compound & symmetry & case & method & remark & result & experiment \\
\hline
(001) FeSi-type chromium monosilicide surface & - & 4.5 Å slab & r2SCAN meta-GGA & doubtful & density of electronic states g(E) within roughly 0.2 eV on either side of the Fermi level 0.473 states/eV per atom & - \\
Ti$_2$SiGe & Pmmm & point defect $\mathrm{Sb_{Ge}}$, x_Sb = 12.5% & DFT (PBEsol) & - & lattice parameter a 3.638 Å; lattice constant b 3.766 Å; lattice parameter c 4.432 Å; average distance from the dopant site to its 12 nearest neighbors 2.868 Å; relative variation of the volume per atom 2.010 % & - \\
PdPtGeSi & Pm & - & LAK & - & density of electronic states g(E) within roughly 0.4 eV on either side of the Fermi level 0.237 states/eV per atom & - \\
CaLa5 & C2/m & (010) surface, 3.8 Å film & DFT (PBE) & - & vacuum work function 2.88 eV & - \\
FeCoNi & Imm2 & - & DFT-LDA & - & E$_f$ 0.03 eV per atom & - \\
(11-20) K$_4$BePAs surface & R3m & 14.2 Å slab & DFT (PBE) & - & electron affinity χ 2.30 eV & - \\
lithium thioindate & R3m & - & PBE+D3 & - & calculated smallest direct gap 2.027 eV & LiInS2 (Pna21): band gap 3.54 eV (single crystal) \\
C15 HfZn2 & Fd-3m & Ti substituting for Hf, 1 in 8 & DFT (PBEsol) & doubtful & density of electronic states g(E) within roughly 0.4 eV on either side of the Fermi level 0.770 states/eV per atom; net magnetic moment of the simulation cell (spin only) 4.685 μB; max. atomic spin moment m$_s$ 1.291 μB & - \\
(110) zinc blende ZnS surface & - & 3.8 Å slab & DFT (PBEsol) & - & mean NN distance 2.239 Å; distance between the top and bottom atomic planes of the slab 2.208 Å; minimum atomic pair distance r$_{min}$ 2.239 Å & - \\
HfN & P63/mmc & (10-10) surface, 10.8 Å film & DFT (PBE) & doubtful: it includes the strain energy of another functional's geometry & specific surface energy 2.22 J/m² & - \\
hexagonal magnesium diboride & - & point defect $\mathrm{O_{B}}$, 1 out of 16 & DFT-LDA & - & lattice parameter a 3.070 Å; lattice parameter c 3.520 Å; average distance from the dopant site to its 3 nearest neighbors 1.798 Å; relative variation of the volume per atom 3.655 % & - \\
Fe$_2$NiPt$_5$ & I4/mmm & - & BLYP & - & calculated band gap E$_g$ 0.00 eV & - \\